Computed values

PET-OMAD-S (machine-learned potential) run on CuSe3 (space group P4/mmm) finished: elastic tensor component C44 = 1.57 GPa, Poisson's ratio from the Hill-averaged bulk and shear moduli = 0.341